## hydroxylated α-cristobalite SiO2(101) (single silanols, 4.9 OH/nm²), band of the symmetric C-H stretch of CH3 bonded to N (5 modes per cell) at the reacting site after the step Hf-O-H* + Zr(NMe2)4 → Hf-O-Zr(NMe2)3* + HNMe2 (earlier: HfCl4 binds at O-H and loses Cl as HCl, then H2O replaces the grafted group's Cl with OH, releasing HCl (three times)), 1.6 nm² per periodic cell
r2SCAN+rVV10 results
remark: such values missed their lab check in r2SCAN+rVV10; the product may have lower forms
ω_harm (intensity-weighted mean): 2936 cm^-1
anharmonic wavenumber ν̃_anh (Morse approximation): 2803 cm^-1
harmonic frequency of the deuterated isotopologue (D replacing H): 2109 cm^-1